{"compound": "OH/H-terminated Si(100)-(2×1) (one of each per dimer, all OH on the same side of the dimer row)", "system": "surface Si atom (bonded to O and 2 Si, and to F of the adsorbate; 1.5 Å below the adsorbate-free surface's top heavy atom) beside reacted SF6 (split into F4S (with no bond to the surface) and 2 × F (on Si)), adsorbate coverage of 0.85 per nm²", "method": "HSE06 ΔSCF on r²SCAN+rVV10 geometries", "remark": "its lab check passed, but had no case like this; other products may be lower", "Si 2p3/2 XPS binding energy referred to the vacuum level of the surface before adsorption and calibrated to a single measured peak [eV]": 105.61, "Si 2p3/2 BE shift from the substrate signal [eV]": 1.92}
{"compound": "amorphous SiO2 with 4.1 Si-CH3 per nm²", "system": "surface Si atom (bonded to 2 O and C, and to C of the adsorbate; 1.8 Å below the adsorbate-free surface's top heavy atom) beside reacted GaMe3 (split into C2H6Ga (on O) and CH3 (on Si)), coverage 0.69 per nm²", "method": "r²SCAN ΔSCF on r²SCAN+rVV10 geometries", "remark": "its lab check passed, but had no case like this; one small patch, and a learned potential made the glass; other products may be lower", "Si 2p3/2 XPS binding energy referred to the vacuum level of the surface before adsorption and calibrated to a single measured peak [eV]": 106.82, "Si 2p3/2 BE shift from the substrate signal [eV]": -1.27, "initial-state contribution to the substrate-referenced silicon 2p3/2 binding-energy shift [eV]": -1.01, "ΔBE_final(Si 2p3/2) vs. substrate peak [eV]": -0.26}